[r²SCAN+rVV10] rutile TiO2 supercell (16 formula units) with 1 Zn and 1 W substituting for Ti atoms, lowest-energy ordering among those sampled, stress-free, SG Fmm2, parent rutile axes labelled so that a ≤ b (remark: this method missed its lab check; undoped rutile TiO2 comes out much too soft): soft TO mode frequency for E ∥ a = 43 cm⁻¹, soft phonon frequency for polarization along b = 43 cm⁻¹, frequency of the c-polarised soft phonon = 57 cm⁻¹, relative contribution of the soft mode to the lattice dielectric constant along a = 0.32, soft-mode dielectric strength normalised to the sum over all polar phonons (E ∥ b) = 0.32, soft-mode fraction of the ionic dielectric constant along c = 0.46
[RPBE on r²SCAN geometries] bare non-crystalline Al2O3, one impact of a neutral 25 eV Ar atom, impact along the surface normal, aimed at 0.1 Å from the centre of the broadest gap between the top-lying atoms, b = 0.60 Å relative to O 1.6 Å below the top and b = 1.78 Å relative to Al 1.7 Å below the top, slab at 0 K (remark: not checked against measurements; one trajectory, not a mean; a learned potential made the glass; too near zero to tell its sign): reaction energy for initial slab + free projectile → relaxed slab + outgoing species at rest = 0.51 eV
[RPBE] O vacancy near the interface of a SiO2 layer on the polar faces of Al0.25Ga0.75N, 3.0 Å into the amorphous SiO2 from interface 1, the metal face, (0001), of Al0.25Ga0.75N against SiO2, total charge 0, reaction: Si-Si + H2 → Si-H + H-Si (remark: one path at one site in one model; not checked against measurements): barrier for the forward reaction = 0.68 eV, reverse reaction barrier = 1.56 eV, reaction energy = -0.88 eV
[DFT (r2SCAN)] amorphous indium gallium oxide with an atomic In:Ga ratio of 1:5, Ga atom (bonded to 4 O and 1 H; to 4 O without the defect; 1.76 Å from the defect) at an O vacancy holding one H (charge +1; as H on metal; the missing O was bonded to 3 Ga; nearest metals Ga at 1.8 Å, Ga at 1.9 Å, Ga at 2.2 Å, Ga at 3.6 Å and Ga at 3.8 Å) (remark: not checked against measurements; a learned potential made the glass; without the cell's charged background, about 0.2 eV higher per unit of positive charge; with the core hole its sign may differ): Ga 1s binding energy shift in the initial-state approximation, relative to the Ga mean in the pristine film = 0.33 eV, ΔE_B(Ga 1s, initial state) with respect to the same site in the defect-free cell = 0.31 eV
[RPBE//rev-vdW-DF2] H2O2(ads) → OOH(ads) + H(ads) on Mo(110) at an O precoverage of 10.7 nm⁻², A = 1.12 nm² (remark: not checked against measurements; an adsorbed state may be short-lived; the layer rearranges into a lower form than its reference; a bond is so stretched that an adsorbate may be little more than its pieces; a pose with a barely broken bond is lower; includes a transfer of charge that depends on the cell, and is probably overstated; the layer has a lower arrangement that the search missed): ΔE_rxn (species adsorbed separately) = -1.03 eV
[rev-vdW-DF2] Hf(CH3O)(CH3)* dissociation into Hf(CH3)* and CH3O* on the Hf/N-terminated HfN(100) surface (remark: this method missed its lab check): activation energy (E_a) relative to the adsorbed reactant state = 1.66 eV
[DD-PBE0 on HSE06 geometries] AlN, Sc substitutional on Al next to H in an interstitial position, charge 0, spin 1/2, about Cs symmetry, nucleus: Sc with 1 H at 2.03 Å and 4 N at 2.05 to 2.11 Å, part of the defect, 2.03 Å from the atom with the most spin (remark: this charge is never the stable one): local spin population from Voronoi analysis = 0.024 electrons
[G0W0@ωB97X-D3(BJ)//ωB97X-D3(BJ)] gaseous Ni(PH3), name: (phosphine)nickel (remark: not checked against measurements): binding energy of occupied level 1 counted down from the HOMO, degenerate levels counted once = 6.1 eV, binding energy of occupied level 2 counted down from the HOMO, degenerate levels counted once = 6.2 eV, binding energy of occupied level 3 counted down from the HOMO, degenerate levels counted once = 6.6 eV, binding energy of occupied level 4 counted down from the HOMO, degenerate levels counted once = 11.5 eV, binding energy of occupied level 5 counted down from the HOMO, degenerate levels counted once = 13.7 eV, binding energy of occupied level 6 counted down from the HOMO, degenerate levels counted once = 21.0 eV
[rev-vdW-DF2] reaction Ru(hfac)2(CO)2* → Ru(hfac)(CO)2* + hfac* on Ru(0001) precovered with 15.7 Zn per nm², 1.59 nm² cell, hfac: hexafluoroacetylacetonate (remark: this method missed its lab check on clean surfaces' barriers; the clean surface was searched harder than the layer; DFT didn't follow the whole path; it binds differently on the clean surface; the clean surface's value is doubtful): transition-state destabilization relative to the clean surface, both energies referenced to the gas (positive = less stable) = 2.95 eV
[ωB97M-V/SMD//B3LYP-D4] the aqueous oxidation of the Si-Si bond of SiHF2-SiH3 (a cluster model of silicon) by H2O2 with NH3, 3 further explicit waters, etchant at 1 mol/L, its parts already together, multistep oxidation (remark: this method missed its lab check): gas-phase electronic contribution to ΔG‡ at 25 °C = 6.5 kJ/mol, continuum solvation contribution to the Gibbs energy of activation at 25 °C = 36.7 kJ/mol, zero-point vibrational energy (ZPVE) contribution to the Gibbs energy of activation at 25 °C = -7.5 kJ/mol, ΔH_therm contribution to ΔG‡(25 °C) = 0.8 kJ/mol, −TΔS‡ at 25 °C = -4.2 kJ/mol
[LAK on r²SCAN geometries] substitutionally Sb-doped MgZnO2 (Pmc21), Sb_Zn on 3.12% of the Zn sites, 6.6×10²⁰ cm⁻³, ordered alloy, periodic neutral dopants, undoped r2SCAN lattice, site symmetry m, no SOC (remark: not checked against measurements; another form is close in energy, and other methods may prefer it): ε_F − ε_c = 0.576 eV
[r²SCAN+rVV10] a-HfO2 surface with an areal OH density of 6.7 × 10¹⁴ cm⁻², reaction O-AlCl2* + H2O → O-AlCl(OH)* + HCl (co-reactant's ligand exchange; following O-H* + AlCl3 → O-AlCl2* + HCl; the grafted Al is bonded to one O and one OH of the surface), simulation cell of area 1.19 nm² (remark: one patch of a glass that a learned potential made): vibrational zero-point contribution to the energy barrier from the adsorbed state = -0.03 eV, ZPE(TS) − ZPE(separated reactants) = 0.09 eV, ΔE_ZPE for reactant adsorption before reaction = 0.12 eV, reaction zero-point energy change ΔZPE (infinitely separated reactants to infinitely separated products) = -0.08 eV
[HSE06 on r²SCAN geometries] amorphous indium zinc oxide with an atomic In:Zn ratio of 1:2, Zn atom (bonded to 4 O at 1.94 to 2.01 Å) (the lower in coupling of 2 such), defect-free, melt-quenched sample 7 (remark: such values missed their lab check; a learned potential made the glass): ⁶⁷Zn quadrupole coupling constant (C_Q) = -16.1 MHz
[DFT (r2SCAN)] oxygen vacancy (V_O) in the vicinity of the SiO2/Si(111) interface, at a depth of 2.5 Å in amorphous SiO2 from interface 2, 2-fold coordinated by Si (remark: one site in one model; a metastable level in HSE06; the carrier is trapped on other atoms nearby; its rebonding leaves an atom further out short of a bond; the defect moves or rebonds away from this site; the same calculation in HSE06 missed its lab check): E_t − E_v (+2/+1), Si = 0.20 eV
[rev-vdW-DF2] single adatom of Hf on a one-layer-thick WS2 sheet (remark: the same calculation in r2SCAN+rVV10 missed its lab check on metal adatoms; the adatom is metastable, as it's lower once it enters or rearranges the surface; functionals disagree on its spin): adsorption energy referenced to the isolated gas-phase atom (negative if bound) = -2.043 eV
[DFT (r2SCAN)] bixbyite Sc2O3, Zr substitutional on Sc, Sc sublattice position coordinated by 6 O atoms, mean separation 2.12 Å, total spin magnetization 1 μB (charge state 0), 0 μB (charge state -1) (remark: one charge is never the lowest (negative U); such energies were too low in their lab check): E_opt (vertical), electron photoionization to the conduction band from charge -1 = 0.98 eV, vertical optical emission energy, defect to valence band, charge -1 before capture = 3.45 eV
[DFT (PBEsol)] alpha-cristobalite SiO2 (101) surface carrying 4.9 × 10¹⁴ single silanols/cm², band of the bend of OH bonded to Si (mixed with the motion of the slab's own bonds; Si-O stretch of OH bonded to Si; the lower in wavenumber of 2 such; 2 modes per cell) at the reacting site after the step O-HfCl3* + HCOOH → O-HfCl2(O2CH)* + HCl (earlier: HfCl4 binds at O-H and loses Cl as HCl), simulation cell of 1.6 nm² (remark: such values missed their lab check in r2SCAN+rVV10; another conformer than in r2SCAN+rVV10; the product may have lower forms; less sure, as it couples to atoms that were held): harmonic freq. (intensity-weighted avg.) = 862 cm⁻¹
[G0W0 from r²SCAN + r²SCAN+rVV10 relaxation energies] monoclinic As2Se3 (P21/c), Ir on As's site, on the 4e site with 3 Se neighbours at a mean 2.43 Å (remark: a lower state may be missing; spin-orbit coupling matters here, and is left out; less sure for a partly filled d or f shell; a charge may not be stable; not converged with the cell's size; not checked against measurements): charge-state transition level (2-/3-) referenced to the VBM = 1.91 eV
[binary-encounter-Bethe (BEB) theory on Hartree-Fock orbitals with an ωB97M-V threshold] gaseous TeF, name: tellurium monofluoride (remark: this method missed its lab check): peak total electron-impact ionisation cross-section = 5.54 Å²
[r²SCAN+rVV10] β-Si3N4(0001) with respective NH2 and NH surface densities of 6.0 and 6.0 nm⁻², reaction N-Si(SiCl3)(NH2)2* + NH3 → N-Si(NH2)3* + SiHCl3 (co-reactant's ligand exchange; following N-H* + Si2Cl6 → N-Si(SiCl3)Cl2* + HCl and then N-Si(SiCl3)Cl2* + NH3 → N-Si(SiCl3)Cl(NH2)* + HCl and then N-Si(SiCl3)Cl(NH2)* + NH3 → N-Si(SiCl3)(NH2)2* + HCl; the grafted Si is bonded to one NH of the surface; SiCl3 = trichlorosilyl), simulation cell of area 1.50 nm² (remark: this method missed its lab check on barriers): barrier height ΔE‡ referenced to the adsorbed reactant state = 0.66 eV, transition state energy E_TS referenced to the non-interacting reactants = 0.23 eV, E_a,rev (from adsorbed products) = 1.20 eV, overall barrier height including desorption, max(E_j − E_i) over all states i and later states j = 0.66 eV
[one-shot HSE06 on r²SCAN+rVV10 orbitals and geometries] freestanding (101)-oriented tetragonal Hf0.5Zr0.5O2 (P42/nmc) thin film with a thickness of 8 cation layers, orientation referred to a 3.6 Å × 3.6 Å × 5.2 Å cell, cation planes alternately Hf and Zr, 4 surface O per 45 Å² on each face replaced with 2 F apiece (remark: not checked against measurements; it may have no barrier to the lower form; only metastable; the k-mesh can miss a band edge): electron affinity E_ea of the termination with the higher vacuum energy, using the bulk conduction band edge = 3.00 eV, χ (bulk CBM, lower-E_vac side) = 2.90 eV
[DFT (PBEsol)] Rh (Fm-3m, cubic), randomly placed Mo atoms on Rh sites, defect-to-lattice-site ratio 12.0:100: minimum Mo–Mo nearest-neighbor distance = 2.64 Å, minimum Mo–Rh nearest-neighbor distance = 2.58 Å, minimum Rh–Rh nearest-neighbor distance = 2.61 Å
[r²SCAN+rVV10] indium and yttrium co-doped AlN, rocksalt phase, at 16.7% and 16.7% of the cation sites, respectively, σ = 0, single SQS configuration, Al32In8Y8N48 (remark: not checked against measurements): a-axis lattice constant = 4.349 Å
[RPBE ΔSCF on r²SCAN+rVV10 geometries] adsorbate-free Pd (111) facet, Al atom (in C2H5Al; bonded to C, and to 3 Pd of the surface) of reacted AlEt3 (split into C2H5Al (on Pd) and 2 × C2H5 (on Pd)), at a coverage of 0.95/nm² (remark: not checked against measurements; other products may be lower): core-level Al 2p3/2 binding-energy shift (relative to Al bonded to 3 C in gaseous AlEt3, after adding the adsorbate-free surface's work function) = -1.46 eV